{"compound": "monoclinic HfO2", "space_group": "P21/c", "system": "In on Hf's site next to interstitial Cu, charge +1, spin 1/2, about C1 symmetry, nucleus: Hf with 7 O at 2.05 to 2.22 Å and 1 Cu at 2.58 Å, 2.58 Å from the atom with the most spin", "method": "r2SCAN on HSE06 geometries", "remark": "hardly checked against measurements for such a metal; the isotropic part lacks core polarization", "A_iso(¹⁷⁷Hf) [MHz]": -5.68, "dipolar ¹⁷⁷Hf hyperfine coupling constant T (A∥ = a_iso + 2T) [MHz]": -0.30}
{"compound": "hafnon (hafnium silicate)", "system": "defect pair of a substitutional Al impurity at the Si site and a substitutional Ti impurity at the Hf site, charge 0, spin 1/2, about Cs symmetry, nucleus: Hf with 8 O at 2.10 to 2.41 Å, 2.41 Å from the atom with the most spin", "method": "PBEsol on HSE06 geometries", "remark": "the isotropic part lacks core polarization", "A_iso(¹⁷⁷Hf) [MHz]": -6.96, "dipolar ¹⁷⁷Hf hyperfine coupling constant T (A∥ = a_iso + 2T) [MHz]": -0.32}